Computed values

compound	space group	theory	remark	excess enthalpy over a mechanical mixture of P6̄m2 Ga₂TeSe and P6̄m2 Ga₂TeS [meV/atom]
Ga₄Te₂SeS	P3m1, #156	r²SCAN+D3(BJ)	doubtful: it includes the strain energy of another functional's geometry	1.716
Ga8Te4SeS3	P3m1	PBE+D3(BJ)	doubtful: the cell and its end members may not have kept one structure	1.367